{"formula": "Ni(CH2CHCH2)2* dissociation into Ni(CH2CHCH2)* and CH2CHCH2* on Ni(111)", "xc": "rev-vdW-DF2", "remark": "close to its periodic image, so may depend on the cell's size; it probably has a faster way to split; DFT didn't follow the whole path", "transition-state Ni–C bond length for the bond being broken [angstrom]": 3.30, "abs(ν_imag) at the TS, rigid slab [cm^-1]": 43, "net Bader charge of the adsorbate at the transition state [e]": -0.43, "ZPE correction to Ea,fwd [eV]": -0.02}
{"formula": "Ni(CO)2 dissociation into Ni(CO) and CO on the Ni-terminated (100) surface of δ-Ni2Si (lattice axes b < a < c)", "xc": "rev-vdW-DF2", "transition-state Ni–C bond length for the bond being broken [angstrom]": 2.24, "abs(ν_imag) at the TS, rigid slab [cm^-1]": 83, "net Bader charge of the adsorbate at the transition state [e]": -0.27, "ZPE correction to Ea,fwd [eV]": 0.00}
{"formula": "reaction Ni(cyclo[CCHCHCHCH])(Cp)* → Ni(Cp)* + cyclo[CCHCHCHCH]* on Al/Ni-terminated NiAl(110)", "xc": "rev-vdW-DF2", "remark": "the saddle has no imaginary mode on a rigid slab", "transition-state Ni–C bond length for the bond being broken [angstrom]": 2.77, "net Bader charge of the adsorbate at the transition state [e]": -1.55, "ZPE correction to Ea,fwd [eV]": -0.01}